DD-r2SCANH with spin-orbit coupling gives Mg4TeSe3 [P-43m] a calculated electronic band gap of 3.7 eV. r²SCAN gives Cu4YSi2 (150) [Cmmm] a workfunction of 4.2 eV. HSE06 with spin-orbit coupling gives BiSbTe3 [P2/m] an Eg,dir − Eg (HSE06+SOC) of 0.04 eV and a HSE06 band gap reduction due to spin-orbit coupling of 0.49 eV. PBEsol gives RuSb (101) [Pnma] a surface energy of 1.4 J/m². r²SCAN predicts that Al2Zn10Ca [Fmmm] has a bulk modulus of 81 GPa. r2SCAN+rVV10 gives Cd2PCl2 [P21/c] a net magnetic moment μ of 0.0 μB per atom. r2SCAN+rVV10 gives Ca7TeBr12 [R-3] a formation enthalpy of -2.2 eV per atom. r²SCAN gives CuLi2Ge2 (01-12) [R-3m] a surface energy of 0.3 J/m².